Calculated properties

[r2SCAN] amorphous In-Ga-Zn oxide (In:Ga:Zn = 1:1:4), 12 Ga atoms, defect-free, quenched sample 4 (remark: not checked against measurements; a learned potential made the glass): initial-state ΔBE(Ga 1s), avg. of the 12 atoms bonded to 4 O vs. avg. of all Ga = 0.00 eV
[r2SCAN] amorphous In-Ga-Zn-O (In:Ga:Zn = 4:1:1), 12 Ga atoms, undefected host, quenched structure no. 2 (remark: not checked against measurements; a learned potential made the glass): initial-state ΔBE(Ga 1s), avg. of the 7 atoms bonded to 4 O vs. avg. of all Ga = -0.02 eV, initial-state ΔBE(Ga 1s), avg. of the 5 atoms bonded to 5 O vs. avg. of all Ga = 0.03 eV